First-principles data

CdCu$_{2}$GeTe$_{3}$S (Cm, monoclinic)
functional: a calculation of effective masses (r2SCAN on HSE06's structure, without spin-orbit coupling)
energy separation between the VBM and the opposite-spin valence band edge: 0.00 eV

BaSiP2 (C2/c)
functional: a calculation of effective masses (r2SCAN on HSE06's structure, without spin-orbit coupling)
energy separation between the VBM and the opposite-spin valence band edge: 0.00 eV